compound, space group, theory, "computed E_g (G0W0, no excitonic correction) [eV]"
Y2O2(CN2), P-3m1, "G0W0@r2SCAN, before the exciton", 5.92
KCuO2, Cmcm, "G0W0@r2SCAN, before the exciton", 3.26
LiAl2O2N, Cmc2_1, "G0W0@r2SCAN, before the exciton", 6.67
ThTiO4, I4_1/a, "G0W0@r2SCAN, before the exciton", 5.93
Zr5O6S4, I4/mmm, "G0W0@r2SCAN, before the exciton", 2.19
Ba3In8Al6Si6O35F2, C2, "G0W0@r2SCAN, before the exciton", 4.30
rock-salt CaS, -, "G0W0@r2SCAN, before the exciton", 4.45
Cd3ZnTe4, P-43m, "G0W0@r2SCAN, before the exciton", 1.89
HgPdO2, P2_1/c, "G0W0@r2SCAN, before the exciton", 1.88